Simulation summary

Task: estimate the r2SCAN+rVV10 result for Ca4MgTe5 in R-3m.
Answer: shear modulus 27.1 GPa, modulus of elasticity 67.4 GPa, Poisson's ratio σ 0.24, density ρ 4.44 g/cm3, bulk modulus 43.3 GPa and universal anisotropy factor A_U 0.28

Q: What does DFT (r2SCAN) give for MnPd10 in C2/m?
A: The shear modulus is 62.0 GPa, the modulus of elasticity is 166 GPa, the Poisson's ratio σ is 0.34, the density ρ is 11.3 g/cm3, the bulk modulus is 176 GPa and the universal anisotropy factor A_U is 0.93.

Q: What does r2SCAN+U give for CaVP2O7 in P-1?
A: The shear modulus is 48.8 GPa, the modulus of elasticity is 122 GPa, the Poisson's ratio σ is 0.25, the density ρ is 3.43 g/cm3, the bulk modulus is 75.7 GPa and the universal anisotropy factor A_U is 1.1.

Q: What does r2SCAN+rVV10 give for ordered Mg0.25Hg0.75Se in I-42m?
A: The shear modulus is 13.4 GPa, the modulus of elasticity is 37.1 GPa, the Poisson's ratio σ is 0.38, the density ρ is 6.93 g/cm3, the bulk modulus is 52.2 GPa and the universal anisotropy factor A_U is 1.4.